Computed values

Calculations on Os incorporated on the Hf sublattice (Os_Hf) in m-HfO₂ (total spin moment of 1 μB in the -1 charge state and 0 μB in the -2 charge state) with DD-r2SCAN (remark: such values missed their lab check) yield a relaxation energy (charge -1, from the geometry of charge -2) of 1.20 eV, a Huang Rhys factor (charge -1, from the geometry of charge -2) of 39, an effective phonon energy (charge -1, along the -1/-2 configuration coordinate) of 26 meV, a relaxation energy (charge -2, from the geometry of charge -1) of 1.00 eV, a Huang Rhys factor (charge -2, from the geometry of charge -1) of 36 and an effective phonon energy (charge -2, along the -1/-2 configuration coordinate) of 22 meV.